DFT results

Au-Ag-Al compound Au2AgAl (P4/mmm, #123), neutral aluminum antisite on the gold site, 32-site supercell, all Δμ = 0 relative to the elemental phases / r2SCAN+SOC / formation energy: 0.44 eV
Sr2Cu2SSeF2 (P4mm), neutral F vacancy, 32-atom cell, from the pure elements / DFT (PBEsol) / formation energy: 6.34 eV
zirconium titanium vanadium sulfide (Zr2TiVS8) (P-3m1, #164), neutral hydrogen at an interstitial site, 36-site supercell, all Δμ = 0 relative to the elemental phases / rVV10 (remark: doubtful: the cells may differ in a second way, such as a distortion that only some of them made, so their differences needn't come from the stated change) / formation energy: 1.21 eV
Si4C3Ge (Pmc2_1, #26), neutral silicon-site vacancy (next to 3 C), 32-site supercell, all Δμ = 0 relative to the elemental phases / DFT (r2SCAN) / formation energy: 3.68 eV